Computed values

| Formula | Symmetry | Theory | Remark | Net moment [μB/atom] | expt. |
|---|---|---|---|---|---|
| orthorhombic CuCd2AlS4 | Pmn21 | HSE06+D3 | - | 0.00 | - |
| rhombohedral NiRh3Cd2 | R-3m | r2SCAN | - | 0.00 | - |
| rhombohedral Ta6Zn7 | R-3m | r2SCAN | - | 0.00 | - |
| rhombohedral RbZr4S8 | R-3m | r2SCAN | - | 0.00 | - |
| Li2HgHfF8 | I-4 | r2SCAN | - | 0.00 | - |
| triclinic SrFe2(P2O7)2 | P-1 | HSE06 | - | 0.00 | - |
| trigonal BiPd2Te3 | P-3m1 | r2SCAN+rVV10 | - | 0.00 | - |
| Al2Te3 | Cc | r2SCAN | - | 0.00 | - |
| hexagonal LaGa2 | P6/mmm | r2SCAN | - | 0.00 | - |
| cubic Ta63VN64 | Fm-3m | PBEsol | - | 0.00 | - |
| hexagonal Sc5Ge3 | P63/mcm | r2SCAN+rVV10 | - | 0.00 | - |
| Th2Se3 | Pnma | r2SCAN | the magnetic order is undecided | 0.05 | - |
| NaTaS2 | P63/mmc | r2SCAN | - | 0.00 | - |
| monoclinic Pt5Te4 | P21/c | LDA | - | 0.00 | - |
| cubic ZnO | F-43m | r2SCAN | - | 0.00 | ZnO (P63mc): saturation moment per atom 0.0045 μB (298 K, defect-induced magnetism, 480 nm thick film, maximum versus thickness; bulk is diamagnetic, SQUID magnetometry) |
| orthorhombic Ba4Ti3O10 | Fmm2 | r2SCAN+rVV10 | - | 0.00 | - |
| hexagonal SrRh6Si4 | P-6m2 | r2SCAN | - | 0.00 | - |
| orthorhombic Sm2Te5 | Cmcm | r2SCAN+rVV10 | 4f moments left out | 0.00 | - |
| orthorhombic ZnGaON | Pca21 | r2SCAN+rVV10 | - | 0.00 | - |
| tetragonal Pr2CuGa7 | P4mm | r2SCAN | 4f moments left out | 0.00 | - |
| rhombohedral Sb2Te2S | R-3m | r2SCAN+D4 | - | 0.00 | - |
| A-site-ordered perovskite YCu3Mn4O12 | Im-3 | r2SCAN | - | 0.50 | saturation moment per atom 0.47 μB |
| tetragonal BiIn4Te3 | I4/mmm | r2SCAN+rVV10 | - | 0.00 | - |
| monoclinic HfO2 | P21/c | r2SCAN+rVV10 | - | 0.00 | - |
| 3R delafossite YCuO2 | - | r2SCAN+rVV10 | - | 0.00 | - |
| rhombohedral Ba3Pt8Tl | R3m | r2SCAN | - | 0.00 | - |
| rhombohedral AgPd8Se15 | R3 | r2SCAN+rVV10 | - | 0.00 | - |
| monoclinic Ga8V7SbO24 | C2/m | r2SCAN+U | the magnetic order is undecided | 0.15 | - |
| rhombohedral ThTaC2 | R-3m | r2SCAN | - | 0.00 | - |
| monoclinic Li5AlSi2O8 | C2 | r2SCAN | - | 0.00 | - |
| C15 HfNi2 | Fd-3m | r2SCAN | - | 0.00 | - |
| trirutile Li2GeF6 | - | HSE06 | - | 0.00 | - |